Calculated properties

Compound & Symmetry & Method & Remark & Result \\
\hline
tetragonal magnesium boron nitride & P4/mmm, #123 & r²SCAN & - & calculated smallest direct gap 0.842 eV \\
Mg2TaO3 & C2/m & PBEsol & doubtful: it relaxed to a cell whose proportions differ from the given one's by over 8% & formation energy -2.1 eV per atom \\